| Formula | Symmetry | Functional | 11 component of the elastic stiffness tensor in Voigt notation [GPa] | 12 component of the elastic stiffness tensor in Voigt notation [GPa] | 13 component of the elastic stiffness tensor in Voigt notation [GPa] | 22 component of the elastic stiffness tensor in Voigt notation [GPa] | 23 component of the elastic stiffness tensor in Voigt notation [GPa] | 33 component of the elastic stiffness tensor in Voigt notation [GPa] |
|---|---|---|---|---|---|---|---|---|
| NaBr·2H2O | No. 14 | r2SCAN+rVV10 | 26.8 | 13.6 | 15.8 | 33.3 | 17.0 | 30.7 |